First-principles data

crystal & system & theory & remark & result \\
\hline
free-standing (112) slab of tetragonal (P42/nmc) HfO₂ with 8 cation layers & indexing cell 3.6 × 3.6 × 5.2 Å, biaxial strain: +1.5%, adsorbates: none & r2SCAN+rVV10 & not checked against measurements; it may have no barrier to the lower form; only metastable & effective CN in cation plane 1, counted from the surface of higher vacuum energy 4.7; effective CN in cation plane 2, counted from the surface of higher vacuum energy 5.9; effective CN in cation plane 3, counted from the surface of higher vacuum energy 7.1; effective CN in cation plane 4, counted from the surface of higher vacuum energy 6.7; effective CN in cation plane 5, counted from the surface of higher vacuum energy 5.9; effective CN in cation plane 6, counted from the surface of higher vacuum energy 6.5 \\
free-standing (100) slab of tetragonal (P42/nmc) ZrO₂ with 8 cation layers & indexed in a 3.6 × 3.6 × 5.2 Å basis, double-sided H₂O adsorption, 2 per side per 37 Å² cell & r2SCAN+rVV10 & not checked against measurements & CN_eff (cation layer 1 from the surface, two-face average) 6.3; CN_eff (cation layer 2 from the surface, two-face average) 7.0; CN_eff (cation layer 3 from the surface, two-face average) 6.5; CN_eff (cation layer 4 from the surface, two-face average) 6.7 \\
isolated slab with 2 metal-atom layers built from bulk ferroelectric Pca21 Hf₀.₅Zr₀.₅O₂ in the (001) orientation & bulk P_s along c, interleaved Hf and Zr atomic layers, nothing adsorbed, faces named from the direction of P_s as cut & r2SCAN+rVV10 & not checked against measurements; the film left that phase as it relaxed, and what it became depends on the search & effective coordination number in cation layer 1, counted from the positively polarized surface 4.7; effective coordination number in cation layer 2, counted from the positively polarized surface 4.7 \\
unsupported (110) slab of rutile TiO₂ (space group P42/mnm) containing 4 cation layers & 2×1 periodicity, peroxide formed by adding 2 O to each face per 38 Å² cell & r2SCAN+rVV10 & not checked against measurements & CN_eff (cation layer 1 from the surface, two-face average) 5.9; CN_eff (cation layer 2 from the surface, two-face average) 5.8 \\
(101̄0) slab in vacuum with 6 cation layers cleaved from bulk wurtzite ZnO (space group P6_3mc) & 2×1 lateral supercell (A = 34 Å²), top and bottom surfaces each carrying 5 H₂O & r2SCAN+rVV10 & not checked against measurements & CN_eff (cation layer 1 from the surface, two-face average) 4.0; CN_eff (cation layer 2 from the surface, two-face average) 4.0; CN_eff (cation layer 3 from the surface, two-face average) 4.0 \\